Simulation summary

compound  system  method  remark  mean ICOHP of the intact Nb–Nb back bonds before modification, for surface Nb bonded to 2 Br of the added atoms [eV]  mean ICOHP of the intact Nb–Nb back bonds after modification, for surface Nb bonded to 2 added Br [eV]
initially bare Nb(110), after adsorbing 13.0 Br per nm²  0.92 nm² cell  r2SCAN+rVV10  a rebuilt layer, which a real surface needn't reach; from a provisional projection  -2.13  -1.96